DFT results

## solid Sn(S2CNEt2)4, molecular crystal, space group C2/c, 2 formula units per primitive cell
rev-vdW-DF2 results
remark: this method missed its lab check on differences between like compounds; probably too high, as the crystal has no thermal expansion or disorder
subl. entropy (298 K, 1 bar): 333 J/(mol K)

## W2N (space group I41/amd), K on W's site
r²SCAN results
Bader charge on K: 0.54 e
local magnetic moment on K: 0 μB
V_rel: 9.5 Å^3
d_min(K-N): 2.32 Å
d_min(K-W): 2.91 Å

## zinc-blende GaP (space group F-43m), Ag on Ga's site, net spin 2 μB at charge 0 and 1 μB at charge -1
r²SCAN results
remark: the spin is unsure; such values missed their lab check
reorganisation energy λ for q = 0, starting at the q = -1 equilibrium geometry: 0.09 eV
HR factor, q = 0, starting at the q = -1 geometry: 4.8
ħω_eff, charge state q = 0, along the 0/-1 configuration coordinate: 15 meV
reorganisation energy λ for q = -1, starting at the q = 0 equilibrium geometry: 0.10 eV
HR factor, q = -1, starting at the q = 0 geometry: 5.1
ħω_eff, charge state q = -1, along the 0/-1 configuration coordinate: 16 meV

## initially clean Cu(110) with 16.7 Cl atoms added per nm², recoil ejection of Cl from the surface, kick along the outward normal to the Cl atom, which has 2 Cl-Cu bonds to the surface and lies 2.61 Å below the highest atom, 0.72 nm² cell at 0 K, one trajectory after a recoil of 5.866 eV
r2SCAN molecular dynamics results
surface-normal KE of Cl (t = 77.76 fs): 2.09 eV
surface-normal KE of Cl (t = 91.66 fs): 1.71 eV
surface-normal KE of Cl (t = 110.13 fs): 1.42 eV
surface-normal KE of Cl (t = 130.1 fs): 1.23 eV
surface-normal KE of Cl (t = 147.74 fs): 1.12 eV